Formula  System  Functional  Remark  Segregation energy at the most stable site, relative to the most stable site in bulk Rh (negative = bound) [eV]
N-decorated Σ7(321)/[$\bar{1}$11] STGB in fcc-Rh  1.23 solute atoms per nm²  DFT-r2SCAN  this method missed its lab check  -0.95